DFT results

AgGeN in P6₃mc, no. 186 was studied in PET-OMat-S (machine-learned potential), where its ΔEf equals 0.27 eV per atom.